{"compound": "gas-phase reaction of Ru(CH2CHCHCH2)(CO)2 with H2O giving the oxidative-addition product RuH(CH2CHCHCH2)(OH)(CO)2", "method": "CCSD(T)//ωB97X-D3(BJ)", "remark": "the same calculation in ωB97M-V missed its lab check on transition metals' reaction enthalpies; a species has a lower, rearranged form", "ΔrH(298 K) [kJ/mol]": 11.9}
{"compound": "h-BN", "system": "N_B-B_N complex, at the measured lattice, charge -1, spin 1/2, about C1 symmetry, nucleus: N with 3 B at 1.43 to 1.47 Å, 2.6 Å from the atom with the most spin", "method": "PBEsol on HSE06 geometries", "remark": "this charge is never the stable one", "¹⁴N isotropic hyperfine coupling constant [MHz]": -3.27, "axial part b of the ¹⁴N hyperfine interaction (A∥ = a_iso + 2b) [MHz]": -0.32, "¹⁴N quadrupole coupling constant e²qQ/h [MHz]": -0.84, "∫(ρ↑ − ρ↓) dV over the atom's Voronoi cell [electrons]": 0.003}
{"compound": "amorphous InGaZnO_x (In/Ga/Zn molar ratio 1/4/1)", "system": "Ga atom (bonded to 5 O; 3.70 Å from the defect) at interstitial H (charge -1; as H on metal; nearest metals Ga at 1.8 Å, In at 1.9 Å, Ga at 2.8 Å, Ga at 3.0 Å and Zn at 3.2 Å)", "method": "DFT-r2SCAN", "remark": "not checked against measurements; a learned potential made the glass; usually not the lowest form at this charge; without the cell's charged background, about 0.2 eV higher per unit of positive charge; with the core hole its sign may differ", "initial-state Ga 1s core-level binding energy shift relative to the Ga average in the defect-free film [eV]": 0.03, "ΔEB(Ga 1s, initial state) with respect to the same site in the defect-free cell [eV]": 0.07}
{"compound": "InP", "space_group": "F-43m", "system": "ordered alloy with Mg on 1 of 8 In sites, neutral In7MgP8 supercell, space group F-43m, (111)[11-2] shear, all other stress components relaxed", "method": "DFT-r2SCAN", "energy increase ΔE relative to the unsheared crystal at 38.5% shear strain [meV per atom]": 165.3, "energy increase ΔE relative to the unsheared crystal at 40.2% shear strain [meV per atom]": 176.3, "energy increase ΔE relative to the unsheared crystal at 42% shear strain [meV per atom]": 186.8}